Computed values

triclinic ordered Sb₂Se₀.₇₅S₂.₂₅ in P1̄ was studied in r2SCAN with independent particles and HSE06's gap, at long wavelengths, where its independent-particle birefringence Δn in the long-wavelength limit equals 0.509 and its zero-frequency IPA refractive index n(0) equals 3.71.
Within r2SCANh, of the electrons alone, at long wavelengths, trigonal K₃V₅O₁₄ in P31m is found to have an optical birefringence of 0.427 and a refractive index of 1.950.
tetragonal Mg₃Ag₂ in I4/mmm was studied in G0W0@r2SCAN, where its G0W0 electron lifetime at 2 eV equals 11.8 fs, its inelastic mean free path of electrons at 2 eV from one-shot GW equals 12.9 nm, its inelastic mean free path of electrons at 5 eV from one-shot GW equals 2.89 nm, its G0W0 hole lifetime at 2 eV equals 7.7 fs and its hot-hole inelastic mean free path λ_h at 2 eV from one-shot GW equals 9.0 nm.
orthorhombic LuCoGe in Pnma was studied in r²SCAN, where its ρ_calc equals 10.18 g cm⁻³, its energy relative to competing phases equals -9 meV atom⁻¹, its E_coh equals 4.95 eV atom⁻¹ and its total density of states (TDOS) at E_F equals 0.36 per eV per atom.
tetragonal Pb₂OSe in P4/nmm was studied in G0W0@r2SCAN (with r2SCAN's spin-orbit coupling added), where its calculated E_g^dir (G0W0+SOC) equals 1.36 eV and its lowest direct bandgap relative to the fundamental bandgap (one-shot GW with spin-orbit interaction) equals 0.00 eV.
Within r2SCAN+rVV10, a monoclinic InAs₂Se₆(010) slab in C2/c is found to have a surface formation energy of 0.20 J/m².
Within r²SCAN, Na2AuBi in Cmcm is found to have a formation energy of -0.45 eV atom⁻¹.
Within r2SCANh, rhombohedral Rb₂W(O₂)₄ in R3̄c is found to have a static ε_r of 6.5.